crystal & case & functional & remark & Fermi velocity relative to that of the undoped band, corrected for supercell zone folding \\
\hline
2H-MoTe2 (space group P63/mmc) with Sb replacing 2.08% of the Te atoms (5.4×10²⁰ cm⁻³) & bulk layered crystal, periodic array of neutral dopants, at the undoped r2SCAN+rVV10 lattice, no spin-orbit coupling & HSE06 on r²SCAN+rVV10 geometries & not checked against measurements; the mass is rough, as the band is strongly mixed & 1.15 \\